Within HSE06, tetragonal Ru-Co-Pt-Cu compound Ru₂CoPt₄Cu [P4/mmm] (-1.5% biaxial (001) strain at constant perpendicular cell length) is found to have a calculated band-gap energy of 0.00 eV.

Within HSE06, orthorhombic Ba-Ag-Pd compound BaAg₂Pd [Cmcm] is found to have a density of electronic states g(E) within roughly 0.2 eV on either side of the Fermi level of 0.273 states/eV per atom.

triclinic W₄Se₆TeS [P1] was studied in rev-vdW-DF2, where its density of electronic states g(E) within roughly 0.4 eV on either side of the Fermi level equals 0.254 states/eV per atom.

Within PET-OMat-S (machine-learned potential), Pd2Co13 [P-1] is found to have a formation energy of 0.04 eV per atom.

RuGa2Al6 [P-62m] was studied in HSE06, where its lowest optical-branch frequency at the BZ center (negative for an imaginary mode) equals 93.34 cm-1.

monoclinic Cu₂CdSiSe₂Te₂ [C2] was studied in r2SCAN, where its formation energy equals -0.34 eV per atom.

Within r2SCAN, monoclinic CsNaI₂O₆ [Pm] is found to have a lowest photon energy hν with α ≥ 10 μm⁻¹ of 3.951 eV, a reflectance at 589 nm of 10.37 %, a refractive index at 589 nm of 1.950, a 589 nm extinction coefficient of 0.000, a refractive index at 193 nm of 1.878 and a 193 nm extinction coefficient of 0.734.

Within TASK, monoclinic Na₄Y₂ScInS₈ [C2/m] (biaxial ε∥ = +3%, (100) plane) is found to have a lowest photon energy hν with α ≥ 10 μm⁻¹ of 3.631 eV, a reflectance at 589 nm of 14.64 %, a refractive index at 589 nm of 2.239, a 589 nm extinction coefficient of 0.000, a refractive index at 193 nm of 2.039 and a 193 nm extinction coefficient of 0.878.